DFT results

SiHI2* on Si-terminated TaSi2(10-12) precovered by CH3O* at 7.9 nm⁻², 1.53 nm² cell
functional: rev-vdW-DF2
remark: the surface itself rearranges; the layer rearranges into a lower form than its reference; the search may have missed a lower arrangement of the layer; may include a further rebuilding of the surface
shortest bond from adsorbate Si to surface Ta: 2.73 Å
longest I-Si bond length within the adsorbate: 2.70 Å
Si-H bond length within the adsorbate: 1.49 Å